| formula | space group | system | theory | remark | work function [eV] |
|---|---|---|---|---|---|
| Nb₂W | - | (001)-oriented slab, approx. thickness 10 Å, Si instead of the outermost Nb | LDA | - | 4.7 |
| cubic TiNbVSn | F-43m | (110) surface, t_film = 9.1 Å | PBEsol | - | 4.4 |
| Rh5InAl4 | P4/mmm | (101) surface, 8.7 Å film | vdW-DF3-opt2 | - | 4.2 |
| Ni2In3 | P-3m1 | (11-20) surface, 4.4 Å film | HISS | doubtful: the k-mesh, or the interpolation on it, may be too coarse | 4.4 |